sapphire (alumina), Si substituting for Al paired with a vacancy on the Al sublattice, charge -1, spin 1/2, about C1 symmetry, nucleus: Al with 6 O at 1.86 to 1.94 Å, 1.89 Å from the atom with the most spin by DD-PBE0 on HSE06 geometries → aluminum-27 nuclear quadrupole coupling eQV_zz/h -3.84 MHz, spin density integrated over the atom's Voronoi cell -0.005 electrons
wurtzite aluminum nitride, vacancy on the N sublattice, charge +2, spin 1/2, about C3v symmetry, nucleus: Al with 3 N at 1.83 to 1.84 Å, with the most spin, mean of 3 alike by HSE06 hybrid DFT → aluminum-27 nuclear quadrupole coupling eQV_zz/h 24.3 MHz, η 0.11, spin density integrated over the atom's Voronoi cell 0.201 electrons, local s-channel spin population (PAW-sphere projection) 0.006 electrons, p-orbital spin population in the atom's PAW sphere 0.026 electrons, d-orbital spin population in the atom's PAW sphere 0.007 electrons